Simulation summary

Formula; Symmetry; System; Theory; Average nearest-neighbor distance ⟨d_NN⟩ [Å]; Vertical distance between the film's topmost and bottommost nuclei [Å]; Closest atom–atom distance [Å]
Al4PAs2Sb; R3m; (11-20) surface, 10.2 Å film; PBE; 2.452; 9.376; 2.336